amorphous InGaZnO4 with a low mass density of 5.24 g cm⁻³, O atom (bonded to 2 In, 1 Ga and 1 Zn at 1.86 to 2.53 Å), quenched, defect-free, sample ID 3 | LAK on r²SCAN geometries (remark: such values missed their lab check; a learned potential made the glass) | electric quadrupole coupling constant C_Q of the O-17 nucleus -3.43 MHz